Computed values

crystal; space group; theory; shear modulus [GPa]; elastic modulus [GPa]
Cr3Ni2Rb2O12; P2_13; r²SCAN+U; 36; 88